formula & space group & method & heat of formation [eV/atom] \\
\hline
Ag$_6$Pt$_4$F & P2/m, #10 & DFT-PBEsol & -0.12 \\